Computed values

Task: estimate the PET-OMAD-S (machine-learned potential) result for SnHgS₂ in P3̄m1, no. 164.
Answer: elastic stiffness c44 3.69 GPa, Poisson's ratio (Voigt–Reuss–Hill average) 0.288, polycrystalline longitudinal sound velocity 2.583 km/s, polycrystalline transverse sound velocity 1.410 km/s and θD from elastic constants 159.9 K

Q: What does DFT (PBEsol) give for Be₂Zn₃CdSe₂S₂Te₂ in P1, no. 1?
A: The electron band mass is 0.16 m_e.

Task: estimate the r2SCAN meta-GGA result for TaZnAg in P4/nmm.
Answer: average volume per atom 16 Å³ per atom

Q: What does HSE06 hybrid DFT give for Sr₂Bi₂O₇ in Imma, no. 74?
A: The calculated direct band gap is 1.926 eV.

Q: What does HSE06 hybrid DFT give for Y₃CuSnS₇ in P6₃, no. 173?
A: The calculated band gap is 2.6 eV.

Q: What does PBEsol+DMFT give for Hf2TiMnAl3 in P6mm (-1% uniaxial strain along [11-20])?
A: The max. long-lived d moment (PM state) is 1.966 μB, the maximum short-time (τ = 0) d-shell moment is 2.741 μB and the quasiparticle mass enhancement 1/Z is 2.349.

Task: estimate the DFT (PBEsol) result for LaYInAl in F4̄3m, no. 216.
Answer: softest optical mode frequency at q = 0 (negative if unstable) 126.9 cm^-1

Task: estimate the r²SCAN+rVV10 result for SnGe₂Sb₂Te₆ in R3m, no. 160 (at 4 GPa).
Answer: dilatation ΔV/V -8.795 %